{"compound": "BaSrSiO4", "space_group": "P3", "method": "r²SCAN+U ΔSCF, scaled to measurement", "remark": "in a strongly distorted host", "estimated energy of the first Ce³⁺ 4f–5d absorption band [eV]": 3.33}